Compound & Space group & Case & Theory & Longest distance from N to its first shell of neighbours [Å] & Change in volume [%] \\
\hline
AlB7N8 & Cm & at 2 GPa & PBE+D3(BJ) & 1.528 & -6.693 \\